formula; space group; method; result
LiBeB3N4; Cm; r2SCANh; "calculated smallest direct band-gap energy E_g,dir 5.08 eV; volumetric mass density 1.99 g/cc"
KNaSi8; P2/m; HSE; calculated smallest direct band-gap energy E_g,dir 0.36 eV